DFT results

Calculations on HfCl4 adsorbed on Si0.5Ge0.5(100) with OH on the Si and H on the Ge of each dimer, on alternate sides of the row (molecular adsorbate, areal density 0.82 nm⁻²) with rev-vdW-DF2//r²SCAN+rVV10 (remark: not checked against measurements; one random arrangement of the alloy) yield an adsorption energy (negative if bound) of -1.05 eV. Calculations on the gas-phase dissociation nacnac → CH3NC(CH3)CHC(CH3)NCH2 + H (parent molecule: the neutral radical of the N,N'-dimethyl-2,4-pentanediiminato ligand) with PBE0-D3(BJ)//ωB97X-D3(BJ) (remark: not checked against measurements) yield a bond dissociation energy at 0 K of 2.20 eV.